{"compound": "planar-constrained hexagonal h-AlN with 8.33% of the cations replaced by Be and 8.33% by Ge", "system": "zero stress, one Al40Be4Ge4N48 special quasirandom structure (SQS)", "method": "PBEsol", "remark": "not checked against measurements", "relative energy with respect to the wurtzite phase [meV per formula unit]": 224.4}
{"compound": "B1-phase GaN with Sr occupying 4.17% and Zr occupying 4.17% of cation sites", "system": "zero stress, one Ga44Sr2Zr2N48 special quasirandom structure (SQS)", "method": "r2SCAN", "remark": "the same calculation in r2SCAN+rVV10 missed its lab check", "relative energy with respect to the wurtzite phase [meV per formula unit]": 815.9}
{"compound": "rock salt Al0.67Sc0.33N with P on 4.17% of the anion sites", "system": "zero stress, one Al32Sc16P2N46 special quasirandom structure (SQS)", "method": "r²SCAN+rVV10", "remark": "this method missed its lab check", "relative energy with respect to the wurtzite phase [meV per formula unit]": 179.9}
{"compound": "layered hexagonal Zn0.67Mg0.33O with Al donors on 12.5% of the cation sublattice and compensating metal-site vacancies on 6.25% of it, flat layers imposed", "system": "zero stress, one Zn23Mg16Al6O48 special quasirandom structure (SQS)", "method": "r2SCAN", "remark": "not checked against measurements", "relative energy with respect to the wurtzite phase [meV per formula unit]": 10.0}